Within r²SCAN, Sr2CdGeN (P21/m, #11) ((001)-plane biaxial strain: -3%, cell clamped out of plane) (remark: doubtful) is found to have a strain energy per atom of 18.46 meV/atom.
ordered Ge0.5Si0.5O2 (Pmmm, #47) was studied in GGA-PBEsol, where its lattice constant a equals 2.785 Å, its b lattice parameter equals 6.097 Å, its c equals 6.111 Å, its density ρ equals 5.272 g cm⁻³ and its mean nearest-neighbour distance equals 1.817 Å.